Calculated properties

## BiSbTe3 (P2/m, #10), 2D form, 1-layer-thick film
PBE+D3 results
remark: doubtful: it includes the strain energy of another functional's geometry
formation enthalpy: -0.11 eV per atom